Computed values

the aqueous reaction H2O + GeH(GeH3)(SiH3)2 → H2 + Ge(OH)(GeH3)(SiH3)2, undissociated molecules at 1 mol/L in pure water, no explicit solvent | ωB97M-V/C-PCM//B3LYP-D4 (remark: checked against only a few measurements) | Gibbs energy of reaction at 25 °C 10.7 kJ/mol
aqueous reaction H2O + H16GeOSi9 (SMILES [OH][Ge]12[SiH2][SiH]3[SiH2][SiH]([SiH2][SiH]([SiH2]3)[SiH2]1)[SiH2]2) → H18GeO2Si9 (SMILES [OH][Ge]1([OH])[SiH2][SiH]2[SiH2][SiH]([SiH3])[SiH2][SiH]([SiH2]2)[SiH2]1), in pure water, 1 M undissociated molecules, continuum solvation only | PBE0-D3(BJ)/SMD//B3LYP-D4 (remark: checked against only a few measurements) | Gibbs energy of reaction at 25 °C 27.9 kJ/mol
solution-phase reaction HF + Si(OH)$_{3}$(CH$_{2}$F) → CH$_{3}$F + SiF(OH)$_{3}$ (solvent: water), in pure water, 1 M undissociated molecules, continuum solvation only | r2SCAN-D4/SMD//B3LYP-D4 (remark: checked against only a few measurements; the continuum hydrates HF too weakly) | Gibbs energy of reaction at 25 °C -161.5 kJ/mol
aqueous conversion of H$_{3}$PO$_{4}$ and SiH(OH)(GeH$_{3}$)$_{2}$ into H$_{2}$O and P(O)(OH)$_{2}$(OSiH(GeH$_{3}$)$_{2}$), in pure water, 1 M undissociated molecules, continuum solvation only | LC-ωPBE-D3(BJ)/SMD//B3LYP-D4 (remark: checked against only a few measurements) | Gibbs energy of reaction at 25 °C -1.7 kJ/mol
the aqueous reaction H14N6Si4 (SMILES N[Si]1(N)N[SiH2]N[SiH2]N[SiH2]N1) + H3PO4 → Si(NH2)2(OP(O)(OH)2)(NHSiH2NHSiH2NHSiH2NH2), undissociated molecules at 1 mol/L in pure water, no explicit solvent | r2SCAN-D4/SMD//B3LYP-D4 (remark: checked against only a few measurements) | Gibbs energy of reaction at 25 °C -63.6 kJ/mol
the aqueous reaction CH3C(O)OOH + GeF(OH)2(GeH3) → CH3COOH + GeF(OH)2(OGeH3), undissociated molecules at 1 mol/L in pure water, no explicit solvent | ωB97M-V/C-PCM//B3LYP-D4 (remark: checked against only a few measurements) | Gibbs energy of reaction at 25 °C -357.3 kJ/mol
the aqueous reaction H3PO4 + Si(OH)3(OIn(OH)2(H2O)) → P(O)(OH)2(OIn(OH)2(H2O)) + Si(OH)4, undissociated molecules at 1 mol/L in pure water, no explicit solvent | ωB97M-V/C-PCM//B3LYP-D4 (remark: checked against only a few measurements) | Gibbs energy of reaction at 25 °C -19.9 kJ/mol
solution-phase reaction H$_{2}$O + Ti(OH)(OSiH$_{3}$)$_{3}$ → SiH$_{3}$(OH) + Ti(OH)$_{2}$(OSiH$_{3}$)$_{2}$ (solvent: water), in pure water, 1 M undissociated molecules, continuum solvation only | ωB97M-V/C-PCM//B3LYP-D4 (remark: checked against only a few measurements) | Gibbs energy of reaction at 25 °C 12.3 kJ/mol
the aqueous reaction NH2OH + SiH(OH)(SiH3)2 → Si(OH)(ONH2)(SiH3)2 + H2, undissociated molecules at 1 mol/L in pure water, no explicit solvent | ωB97M-V/SMD//B3LYP-D4 (remark: checked against only a few measurements) | Gibbs energy of reaction at 25 °C -66.1 kJ/mol | electronic energy of reaction -66.8 kJ/mol
solution-phase reaction HF + SiH$_{3}$(NH$_{2}$) → SiH$_{2}$F(NH$_{2}$) + H$_{2}$ (solvent: water), in pure water, 1 M undissociated molecules, continuum solvation only | r2SCAN-D4/SMD//B3LYP-D4 (remark: checked against only a few measurements; the continuum hydrates HF too weakly) | Gibbs energy of reaction at 25 °C -127.0 kJ/mol
solution-phase reaction Si(OH)(CH$_{3}$)$_{2}$(OSiH$_{3}$) + H$_{2}$O$_{2}$ → Si(OH)(CH$_{3}$)$_{2}$(OOH) + SiH$_{3}$(OH) (solvent: water), in pure water, 1 M undissociated molecules, continuum solvation only | ωB97M-V/C-PCM//B3LYP-D4 (remark: checked against only a few measurements) | Gibbs energy of reaction at 25 °C 23.1 kJ/mol
solution-phase reaction H$_{2}$O$_{2}$ + Si(OH)(NHSiH$_{3}$)$_{3}$ → SiH$_{3}$(NH$_{2}$) + Si(OH)(OOH)(NHSiH$_{3}$)$_{2}$ (solvent: water), in pure water, 1 M undissociated molecules, continuum solvation only | ωB97M-V/SMD//B3LYP-D4 (remark: checked against only a few measurements) | Gibbs energy of reaction at 25 °C -16.9 kJ/mol | electronic energy of reaction -12.1 kJ/mol
solution-phase reaction SiF$_{3}$(SiH$_{2}$SiH$_{3}$) + H$_{2}$O → SiF$_{3}$(OH) + Si$_{2}$H$_{6}$ (solvent: water), in pure water, 1 M undissociated molecules, continuum solvation only | LC-ωPBE-D3(BJ)/SMD//B3LYP-D4 (remark: checked against only a few measurements) | Gibbs energy of reaction at 25 °C -103.7 kJ/mol
solution-phase reaction Si(CH$_{3}$)$_{2}$(NH$_{2}$)(NHSiH$_{3}$) + H$_{2}$O$_{2}$ → Si(CH$_{3}$)$_{2}$(NH$_{2}$)(OOH) + SiH$_{3}$(NH$_{2}$) (solvent: water), in pure water, 1 M undissociated molecules, continuum solvation only | r2SCAN-D4/SMD//B3LYP-D4 (remark: checked against only a few measurements) | Gibbs energy of reaction at 25 °C -33.9 kJ/mol
solution-phase reaction HF + SiF(OH)$_{2}$(GeH$_{3}$) → SiF$_{2}$(OH)$_{2}$ + GeH$_{4}$ (solvent: water), in pure water, 1 M undissociated molecules, continuum solvation only | r2SCAN-D4/SMD//B3LYP-D4 (remark: checked against only a few measurements; the continuum hydrates HF too weakly) | Gibbs energy of reaction at 25 °C -139.5 kJ/mol
aqueous-solution reaction H$_{2}$O$_{2}$ + Si(OH)$_{3}$(SiH(SiH$_{3}$)$_{2}$) ⇌ H$_{2}$O + Si(OH)$_{3}$(OSiH(SiH$_{3}$)$_{2}$), read left to right, in pure water, 1 M undissociated molecules, continuum solvation only | LC-ωPBE-D3(BJ)/SMD//B3LYP-D4 (remark: checked against only a few measurements) | Gibbs energy of reaction at 25 °C -509.3 kJ/mol
the aqueous reaction Cl2 + SiH(OSiH3)3 → HCl + SiCl(OSiH3)3, undissociated molecules at 1 mol/L in pure water, no explicit solvent | LC-ωPBE-D3(BJ)/SMD//B3LYP-D4 (remark: checked against only a few measurements) | Gibbs energy of reaction at 25 °C -295.9 kJ/mol
the aqueous reaction H2O + Sc(OH)2(NHScF(OH)(H2O))(H2O) → Sc(OH)2(NH2)(H2O) + ScF(OH)2(H2O), undissociated molecules at 1 mol/L in pure water, no explicit solvent | r2SCAN-D4/SMD//B3LYP-D4 (remark: checked against only a few measurements) | Gibbs energy of reaction at 25 °C -46.7 kJ/mol
the aqueous reaction HF + GeF(OH)(GeH3)2 → GeH4 + GeF2(OH)(GeH3), undissociated molecules at 1 mol/L in pure water, no explicit solvent | ωB97M-V/C-PCM//B3LYP-D4 (remark: checked against only a few measurements) | Gibbs energy of reaction at 25 °C -50.1 kJ/mol
the aqueous reaction H2O2 + Si(OH)(GeH3)2(SiH3) → H2O + Si(OH)(GeH3)(SiH3)(OGeH3), undissociated molecules at 1 mol/L in pure water, no explicit solvent | ωB97M-V/SMD//B3LYP-D4 (remark: checked against only a few measurements) | Gibbs energy of reaction at 25 °C -444.9 kJ/mol | electronic energy of reaction -458.8 kJ/mol
H$_{3}$PO$_{4}$ + TiF$_{3}$(OSi(OH)$_{3}$) → TiF$_{3}$(OP(O)(OH)$_{2}$) + Si(OH)$_{4}$ (aqueous phase), in pure water, 1 M undissociated molecules, continuum solvation only | PBE0-D3(BJ)/SMD//B3LYP-D4 (remark: checked against only a few measurements) | Gibbs energy of reaction at 25 °C 9.4 kJ/mol
solution-phase reaction HOCl + GeH(OH)$_{2}$(SiH$_{3}$) → HCl + GeH(OH)$_{2}$(OSiH$_{3}$) (solvent: water), in pure water, 1 M undissociated molecules, continuum solvation only | DLPNO-CCSD(T)/CBS//B3LYP-D4 plus ωB97M-V/SMD solvation (remark: checked against only a few measurements) | Gibbs energy of reaction at 25 °C -373.5 kJ/mol
the aqueous reaction HF + Sn(OH)(OSnOH) → SnF(OH) + Sn(OH)2, undissociated molecules at 1 mol/L in pure water, no explicit solvent | DLPNO-CCSD(T)/CBS//B3LYP-D4 plus ωB97M-V/SMD solvation (remark: checked against only a few measurements; the continuum hydrates HF too weakly) | Gibbs energy of reaction at 25 °C -45.9 kJ/mol
solution-phase reaction H$_{2}$O + Si(OH)$_{2}$(CH$_{2}$OH)(OSiH$_{3}$) → Si(OH)$_{3}$(CH$_{2}$OH) + SiH$_{3}$(OH) (solvent: water), in pure water, 1 M undissociated molecules, continuum solvation only | r2SCAN-D4/SMD//B3LYP-D4 (remark: checked against only a few measurements) | Gibbs energy of reaction at 25 °C 5.3 kJ/mol
solution-phase reaction CH$_{3}$C(O)OOH + GeF$_{2}$(OH)(GeH$_{3}$) → CH$_{3}$COOH + GeF$_{2}$(OH)(OGeH$_{3}$) (solvent: water), in pure water, 1 M undissociated molecules, continuum solvation only | LC-ωPBE-D3(BJ)/SMD//B3LYP-D4 (remark: checked against only a few measurements) | Gibbs energy of reaction at 25 °C -345.5 kJ/mol
solution-phase reaction CH$_{3}$C(O)OOH + Si(OH)(CH$_{3}$)(OSiH$_{3}$)$_{2}$ → CH$_{3}$COOH + Si(OH)(OCH$_{3}$)(OSiH$_{3}$)$_{2}$ (solvent: water), in pure water, 1 M undissociated molecules, continuum solvation only | r2SCAN-D4/SMD//B3LYP-D4 (remark: checked against only a few measurements) | Gibbs energy of reaction at 25 °C -312.6 kJ/mol
solution-phase reaction HOCl + GeH$_{4}$ → HCl + GeH$_{3}$(OH) (solvent: water), in pure water, 1 M undissociated molecules, continuum solvation only | ωB97M-V/SMD//B3LYP-D4 (remark: checked against only a few measurements) | Gibbs energy of reaction at 25 °C -271.1 kJ/mol | electronic energy of reaction -277.3 kJ/mol
aqueous reaction B(NH2)2(NHB(OH)(NH2)) + H3PO4 → B(NH2)3 + P(O)(OH)2(OB(OH)(NH2)), in pure water, 1 M undissociated molecules, continuum solvation only | PBE0-D3(BJ)/SMD//B3LYP-D4 (remark: checked against only a few measurements) | Gibbs energy of reaction at 25 °C -27.8 kJ/mol
H$_{3}$PO$_{4}$(aq) + Sn(OH)$_{3}$(OSnF$_{3}$)(aq) → SnF$_{3}$(OP(O)(OH)$_{2}$)(aq) + Sn(OH)$_{4}$(aq), in pure water, 1 M undissociated molecules, continuum solvation only | r2SCAN-D4/SMD//B3LYP-D4 (remark: checked against only a few measurements) | Gibbs energy of reaction at 25 °C 10.8 kJ/mol
reaction of Ga(NH$_{2}$)$_{2}$(NH$_{3}$)(NHGa(NH$_{2}$)$_{2}$(NH$_{3}$)) with H$_{2}$O$_{2}$ in water to yield Ga(NH$_{2}$)$_{2}$(NH$_{3}$)(OOH) and Ga(NH$_{2}$)$_{3}$(NH$_{3}$), in pure water, 1 M undissociated molecules, continuum solvation only | LC-ωPBE-D3(BJ)/SMD//B3LYP-D4 (remark: checked against only a few measurements) | Gibbs energy of reaction at 25 °C -13.1 kJ/mol
the aqueous reaction HF + SiH2(OH)2 → SiHF(OH)2 + H2, undissociated molecules at 1 mol/L in pure water, no explicit solvent | r2SCAN-D4/SMD//B3LYP-D4 (remark: checked against only a few measurements; the continuum hydrates HF too weakly) | Gibbs energy of reaction at 25 °C -134.5 kJ/mol
reaction of Zr(OH)$_{3}$(OZrF$_{2}$(OH)) with HCl in water to yield ZrF$_{2}$Cl(OH) and Zr(OH)$_{4}$, in pure water, 1 M undissociated molecules, continuum solvation only | DLPNO-CCSD(T)/CBS//B3LYP-D4 plus ωB97M-V/SMD solvation (remark: checked against only a few measurements) | Gibbs energy of reaction at 25 °C -13.9 kJ/mol